DFT results

Within HSE06 ΔSCF on r²SCAN+rVV10 geometries, a C atom (in C5H2F6O2; bonded to O and 2 C, and to Si of the surface) of reacted hexafluoroacetylacetone (enol) (inserted into a surface Si-Si bond) on Si(100)-(2×1), with one NH2 and one H on each dimer, and every NH2 on the same side of the row (coverage 0.85 per nm²) (remark: not checked against measurements; other products may be lower) is found to have a core-level C 1s binding-energy shift (relative to C bonded to O and 2 C in gaseous Hhfac, 1.23, 1.43 and 1.54 Å from its heavy neighbours) of -3.54 eV. The band of the antisymmetric deformation of CH3 bonded to N (12 modes per cell) at the reacting site before the step O-Mo(NMe2)3* → O-MoH(NMe2)2* + MeN=CH2 (earlier: Mo(NMe2)4 binds at O-H and loses NMe2 as HNMe2) on α-cristobalite SiO2(101) with 4.9 single silanols per nm² (1.6 nm² cell) was studied in PBEsol (remark: not checked against measurements), where its infrared intensity (per cell, field normal to the surface) equals 30 km/mol. A complex of Mg incorporated on the Ga sublattice and interstitial Be (Mg_Ga–Be_i) in wurtzite GaN [P63mc] (charge +1, Cs symmetry, local vibrational mode: the 2nd highest of 8) was studied in PBEsol at r²SCAN's lattice, where its harmonic wavenumber equals 796 cm-1. the gas-phase ion-pair formation e⁻ + Co(acac)(C2H4) → Co(acac)⁻ + C2H4⁺ + e⁻ (acac: acetylacetonato) was studied in r²SCAN-D4//ωB97X-D3(BJ) (remark: not checked against measurements), where its thermochemical threshold energy at 0 K equals 11.59 eV.